Formula, Symmetry, System, Theory, Remark, Result, experimental value
Ta4Nb2C5, C2/m, "chlorine replacing carbon (Cl_C) (site 3 of 3), 20% Cl", DFT-PBEsol, -, density of electronic states g(E) within roughly 0.4 eV on either side of the Fermi level 0.433 states/eV per atom, -
CoNi8, I4/mmm, "silver replacing nickel (Ag_Ni) (next to 1 Co and 11 Ni), 1 in 24", DFT-PBEsol, -, density of electronic states g(E) within roughly 0.4 eV on either side of the Fermi level 1.377 states/eV per atom; spin polarisation in the vicinity of the Fermi level -67.88 %; net spin magnetisation per cell 18.94 Bohr magnetons; largest local magnetic moment (spin contribution) 1.801 Bohr magnetons, -
SrCa2Ga, P4/mmm, "(110) surface, 10.6 Å film", hybrid DFT (HSE06), -, calculated energy band gap 0.00 eV, -
cadmium fluoride (CdF2), P42/mnm, "(110)-oriented surface, 14.5 Å film", DFT (r2SCAN), -, calculated energy band gap 3.10 eV, "bulk CdF2 (cubic fluorite, Fm-3m): band gap = 8.0 eV"
Ti2V2C3N, R-3m, "neutral antisite vanadium on the titanium sublattice, 32-atom cell", hybrid DFT (HSE06), -, density of electronic states g(E) within roughly 0.4 eV on either side of the Fermi level 0.353 states/eV per atom, -
Sc6Zn5Sn, Cmmm, -, DFT (r2SCAN), -, formation energy from the elements -0.47 eV per atom, -
(010)-oriented Zr2Ti3N5 surface, Immm, 8.8 Å film, PET-OMat-S (machine-learned potential), -, specific surface energy 1.09 J/m2, -
Ag4TeSeS6, P1, -, PET-MAD-S 1.6 (machine-learned potential), -, G_VRH 11.00 GPa; VRH-averaged elastic modulus E 29.40 GPa; frequency of the highest optical mode at Γ in the computed cell 373.8 cm⁻¹; enthalpy of mixing ΔH_mix from the Cc end members Ag2TeS3 and Ag2SeS3 1.607 meV atom⁻¹; ν (Hill average) 0.336; polycrystalline longitudinal elastic wave velocity v_l 3.011 km s⁻¹, -
CrP4, C2/c, "(001) surface, 10.6 Å film", vdW-DF2, -, work function Φ 5.53 eV, -
C40 chromium disilicide, -, "platinum replacing silicon (Pt_Si), 1 in 18", r²SCAN+rVV10, -, energy of substitution 1.40 eV, -
FePt6Cu, P4/mmm, "zinc replacing iron (Zn_Fe), 1 in 4", DFT (r2SCAN), -, energy of substitution -0.21 eV, -
Ru5Si3, Pbam, -, BLYP, -, density of electronic states g(E) within roughly 0.4 eV on either side of the Fermi level 0.790 states/eV per atom, -
BaSr2Cu3As3, R32, -, DFT-PBEsol, -, polycrystalline longitudinal elastic wave velocity v_l 4.419 km s⁻¹; S-wave velocity of the polycrystalline material 2.582 km s⁻¹; Debye temperature from elastic constants 301.5 K, -
InSbO3, R3m, -, DFT-PBEsol, -, stiffness matrix element C13 39.40 GPa; stiffness matrix element C33 93.11 GPa; stiffness matrix element C44 16.36 GPa; ν (Hill average) 0.359; polycrystalline longitudinal elastic wave velocity v_l 4.311 km s⁻¹; S-wave velocity of the polycrystalline material 2.021 km s⁻¹, -
Y5Bi4Se, I4/m, "neutral yttrium vacancy defect (Vac_Y) (next to 5 Bi and 1 Se), 30-atom cell", WC, -, density of electronic states g(E) within roughly 0.4 eV on either side of the Fermi level 0.234 states/eV per atom, -
MgZr3N, Cmcm, "titanium replacing zirconium (Ti_Zr) (15-fold site), 1 in 18", DFT (r2SCAN), -, energy of substitution 0.42 eV, -
La6BiSe5, C2/m, -, hybrid DFT (HSE06), doubtful: it includes the strain energy of another functional's geometry, formation energy from the elements -2.04 eV per atom, -
Ga6AsP5, R3, -, MS2, -, formation energy from the elements -0.39 eV per atom, -
SrIrO4, C2/c, -, DFT-PBEsol, -, atomic volume 14.7 Å3/atom, -
ZnCd3O8, R-3, -, DFT-PBEsol, -, atomic volume 11.7 Å3/atom, -
Sr2PdNi3Sn4, P-4m2, "neutral Sr vacancy, 30-atom cell", DFT-PBEsol, -, density of electronic states g(E) within roughly 0.4 eV on either side of the Fermi level 0.630 states/eV per atom, -
TiRh2Ge, I4/mmm, -, hybrid DFT (HSE06), -, density of electronic states g(E) within roughly 0.4 eV on either side of the Fermi level 0.195 states/eV per atom, -
WMo3S2Se6, Pm, "vanadium replacing molybdenum (site 2 of 3), 1 in 6", DFT-PBEsol, "doubtful: the moment doesn't fit the electron count, so bands are partly filled on this k-mesh", calculated maximum gap around the Fermi energy 0.641 eV; calculated ε(lowest unoccupied) − ε(highest occupied) 0.000 eV, -
(010)-oriented CuIn3 surface, P21/m, 7.9 Å film, hybrid DFT (HSE06), -, calculated energy band gap 0.00 eV, -
(100)-oriented Ruddlesden-Popper Ba2ZrO4 surface, I4/mmm, 8.3 Å film, DFT-PBEsol, -, calculated energy band gap 2.89 eV, -
SrPd5Bi2, -, "(001) slab, about 12 Å thick (on the ordered crystal's own axes), with As for the outermost Bi", SCAN+rVV10, -, work function Φ 4.87 eV, -
Ti3GaC, Cmcm, -, TM, doubtful: it includes the strain energy of another functional's geometry, formation energy from the elements -0.76 eV per atom, -
(11-20)-oriented FeCo3Pd2 surface, P3m1, 7.8 Å film, DFT-PBEsol, -, average nearest-neighbor distance 2.412 angstrom; slab thickness between the outermost nuclei 6.862 angstrom; shortest interatomic contact 2.299 angstrom, -
In3GaAl2P6, Pm, "neutral antisite gallium on the aluminum sublattice (Ga_Al) (site 1 of 2), 24-atom cell, from the pure elements", DFT (r2SCAN), -, E_f 0.49 eV, -
PdNb2S6, C2/m, "nitrogen replacing sulfur (N_S) (site 1 of 3), 1 in 18", mBEEF, -, density of electronic states g(E) within roughly 0.4 eV on either side of the Fermi level 0.210 states/eV per atom, -
TiNiAl2, P3m1, -, hybrid DFT (HSE06), -, density of electronic states g(E) within roughly 0.4 eV on either side of the Fermi level 0.368 states/eV per atom, -
TaNb7N4, P3m1, "B substituting for N (site 2 of 4), 1 in 16", DFT-PBEsol, -, density of electronic states g(E) within roughly 0.4 eV on either side of the Fermi level 0.407 states/eV per atom, -